Compound; Symmetry; Case; Functional; Remark; Result
Ga2In2SeTe3; Fmm2; biaxial ε∥ = -1.5%, (100) plane; RPBE; -; "E(ε) − E(0) 1.772 meV atom⁻¹; avg. in-plane stress (+ = tension) -0.579 GPa"
Sc5YN6; Pmmm; -; DFT (r2SCAN); -; "lattice constant a 3.233 Å; lattice constant b 4.591 Å; c 9.721 Å; D_calc 4.578 g/cm3; average nearest-neighbour interatomic distance 2.260 Å; minimum first-shell coordination distance d_min of N 2.240 Å"
Hf2LaKO6; Amm2; -; DFT-PBEsol; -; hole effective mass (harmonic mean over directions) 1.369 m_0
NbTaLi2O6; R-3; [0001] axis strained uniaxially by +0.8%; DFT (LDA); -; volume per atom 10 Å³ per atom
SnZrPb2O6; R3m; at a pressure of 5 GPa; DFT (LDA); -; theoretical Eg 2.9 eV
L12 NiFe3; -; biaxial ε∥ = -2.4%, (111) plane; DFT-PBEsol; doubtful; "avg. Fermi velocity vF 2.412 10⁵ m/s; E(ε) − E(0) 17.72 meV atom⁻¹"
WSn2; P6222; -; DFT (r2SCAN); -; volume per atom 19 Å³ per atom
Nb2MgPbSr2O9; P-3m1; at a pressure of 15 GPa; HSE06@PBE; -; theoretical Eg^dir 5.082 eV